First-principles data

Calculations on a free pair of neutral strontium and tellurium atoms (lowest electronic state found, unrestricted calculation) with scalar-relativistic ωB97M-V (remark: unlike r2SCAN's) yield a net number of unpaired spins (0.45 Å apart) of 2 and a net number of unpaired spins (1.4 Å apart) of 0.00.